Q: What does PBE0-D3(BJ) give for the gas-phase reaction InFCl2 → InCl2 + F?
A: The In-F distance to the leaving ligand in the reactant is 1.927 Å, the total Wiberg-Mayer bond order to the leaving ligand is 0.64, the relaxed force constant of the bond that breaks is 360 N/m, the Bader charge on the leaving ligand in the reactant is -0.70 e and the electronic dissociation energy to unrelaxed fragments is 430 kJ/mol.

Task: estimate the PBE0-D3(BJ) result for the gas-phase reaction InF2 → InF + F.
Answer: In-F distance to the leaving ligand in the reactant 1.957 Å, total Wiberg-Mayer bond order to the leaving ligand 0.69, relaxed force constant of the bond that breaks 303 N/m, Bader charge on the leaving ligand in the reactant -0.70 e and electronic dissociation energy to unrelaxed fragments 253 kJ/mol